Simulation summary

1. amorphous InGaZnO4 (a-InGaZnO4), O atom (of a hydroxyl; neighbours Ga at 1.95 Å (which has 4 O), In at 2.24 Å (6 O), In at 2.57 Å (5 O); H at 0.969 Å; 0.97 Å from the defect) at interstitial H (charge +1; as a hydroxyl; nearest metals Ga at 2.5 Å, In at 2.6 Å, In at 2.8 Å, Zn at 2.8 Å and Ga at 2.8 Å): HSE06 ΔSCF on r2SCAN geometries (remark: a learned potential made the glass; without the cell's charged background, about 0.2 eV higher per unit of positive charge) ΔEB(O 1s) with respect to the pristine-film O average 1.88 eV